La2Fe2Ag in Cmmm
functional: DFT (PBEsol)
mean density of states in a window of roughly ±0.2 eV centred on E_F: 0.885 states/eV per atom
spin polarisation near the Fermi level: -21.25 %
maximum spin magnetic moment on a single atom: 0.917 Bohr magnetons

Mn4Fe2AlGa in Pmmm
functional: DFT (PBEsol)
remark: doubtful: the average over energy may be far from the value at the Fermi level itself, and can even change the other way
mean density of states in a window of roughly ±0.2 eV centred on E_F: 0.795 states/eV per atom

TaMnPd₆ in P4/mmm, no. 123, P = 10 GPa
functional: DFT (PBEsol)
mean density of states in a window of roughly ±0.2 eV centred on E_F: 0.313 states/eV per atom
spin polarisation near the Fermi level: 30.91 %
Voigt–Reuss–Hill shear modulus: 108.8 GPa
isotropic Young's modulus in the Voigt–Reuss–Hill (VRH) scheme: 285.6 GPa
elastic stiffness coefficient c11: 350.0 GPa
elastic stiffness coefficient c12: 214.0 GPa

Ti₂FeIr₂PdAl₂ in P4̄m2, no. 115
functional: hybrid DFT (HSE06)
mean density of states in a window of roughly ±0.2 eV centred on E_F: 0.251 states/eV per atom
spin polarisation near the Fermi level: 25.79 %
maximum spin magnetic moment on a single atom: 1.295 Bohr magnetons

KCuZnO₂ in C2/m, no. 12
functional: DFT (r2SCAN)
mean density of states in a window of roughly ±0.2 eV centred on E_F: 0.156 states/eV per atom

Nb₃Mo₃PbGe in R3, no. 146, under uniaxial strain of +1% in the [0001] direction
functional: DFT (LDA)
mean density of states in a window of roughly ±0.2 eV centred on E_F: 0.457 states/eV per atom

fluorite-type NiSi₂
functional: DFT (LDA)
mean density of states in a window of roughly ±0.2 eV centred on E_F: 0.289 states/eV per atom
average Fermi velocity: 6.727 10⁵ m/s
Voigt–Reuss–Hill shear modulus: 54.98 GPa
isotropic Young's modulus in the Voigt–Reuss–Hill (VRH) scheme: 148.4 GPa
elastic stiffness coefficient c11: 207.5 GPa
elastic stiffness coefficient c12: 143.2 GPa

AuCo₂Sn₂ in Pmma, no. 51
functional: DFT (r2SCAN)
mean density of states in a window of roughly ±0.2 eV centred on E_F: 0.503 states/eV per atom
spin polarisation near the Fermi level: -15.32 %
maximum spin magnetic moment on a single atom: 1.217 Bohr magnetons